Computed values

formula & space group & case & functional & remark & electron affinity [eV] & lab value \\
\hline
rhombohedral LiOsF$_{6}$ & R$\bar{3}$ & (10$\bar{1}$0) slab, 4.6 Å film & PBEsol & - & 6.8 & - \\
trigonal Sc$_{2}$CF$_{2}$ & P$\bar{3}$m1 & nanosheet, 4 layers & HSE06+D3 & - & 3.5 & - \\
MgCd4O5 & - & (001) film, about 9 Å thick, with Hg for the outermost Cd & r2SCAN & - & 5.1 & - \\
Sb$_{2}$Te$_{3}$ & - & nanosheet & LAK & - & 4.3 & - \\
tetragonal MgZn$_{2}$Te$_{3}$ & I$\bar{4}$m2 & (1 0 0) slab, 10.9 Å film & HSE06 & - & 3.2 & - \\
monoclinic Sr$_{2}$ScNbO$_{6}$ & P2$_{1}$/c & (0 1 0) slab, 8.5 Å film & r²SCAN+rVV10 & - & 2.8 & - \\
CaYAgS3 & P21/m & (100) surface, 21.9 Å film & r2SCAN & - & 4.5 & - \\
AsP$_{3}$ & - & nanosheet & TASK & doubtful & 3.4 & - \\
monoclinic RbSnCl$_{3}$ & P2$_{1}$/m & (0 0 1) slab, 7.8 Å film & LDA & - & 2.0 & - \\
trigonal KLiRhF$_{6}$ & P312 & (11$\bar{2}$0) slab, 10.5 Å film & r²SCAN+D3(BJ) & - & 7.0 & - \\
MgCd3HgTe5 & Cm & (010) surface, 4.6 Å film & HSE06 & - & 3.2 & - \\
CsC & Pnma & (010) surface, 7.4 Å film & r2SCAN & doubtful: the cells may differ in a second way, such as a distortion that only some of them made, so their differences needn't come from the stated change & 0.5 & - \\
rhombohedral TeSe$_{2}$ & R$\bar{3}$m & nanosheet, 1 layer & MGGAC & - & 5.0 & - \\
SiBiTe3 & - & sheet & optB86b-vdW & - & 4.1 & - \\
tetragonal SrH$_{4}$N$_{2}$ & I4$_{1}$/amd & (1 1 0) slab, 5.8 Å film & HSE06 & - & 1.5 & - \\
Sc2CS & P63/mmc & (11-20) surface, 6.8 Å film & HSE06 & - & 2.8 & - \\
B-Ta$_{2}$O$_{5}$ & C2/c & (0 0 1) slab, 5.4 Å film & PBEsol & - & 4.9 & Ta2O5 (phase not stated): electron affinity 3.3 eV \\
trirutile Cr$_{2}$TeO$_{6}$ & - & (0 0 1) slab, 13.7 Å film & HSE06 & - & 5.7 & - \\
Ga2Al2P3As & P3m1 & (11-20) surface, 3.9 Å film & HSE06 & - & 3.5 & - \\
monoclinic Cs$_{2}$Po$_{5}$ & C2/m & (0 0 1) slab, 5.3 Å film & vdW-DF-C09 & - & 2.5 & - \\
monoclinic ZrSeTe & P2$_{1}$/m & nanosheet, 1 layer & r2SCAN & - & 5.0 & - \\
monoclinic La$_{2}$CrO$_{6}$ & C2/c & (0 0 1) slab, 12.0 Å film & BEEF-vdW & - & 3.5 & - \\
trigonal MgBeZnTe$_{3}$ & P3m1 & (11$\bar{2}$0) slab, 8.5 Å film & r²SCAN+D3(BJ) & - & 3.0 & - \\
ScWN3 & P21/m & (001) surface, 15.0 Å film & MS2 & - & 3.6 & - \\